{"formula": "monoclinic ZrO2", "case": "oxygen-site fluorine paired with oxygen-site nitrogen, charge -1, spin 1/2, on the O site with 4 Zr at a mean 2.21 Å and the O site with 3 Zr at a mean 2.09 Å, about C1 symmetry, nucleus: Zr with 7 O at 2.05 to 2.30 Å, 3.3 Å from the atom with the most spin", "xc": "DD-PBE0 on HSE06 geometries", "remark": "not checked against measurements", "⁹¹Zr quadrupole coupling constant CQ [MHz]": -21.1}